First-principles data

Compound, Space group, Theory, Mean distance between the thallium site and the 4 closest atoms [Å]
In3TlSb2Bi2, Cm, GGA-PBEsol, 2.899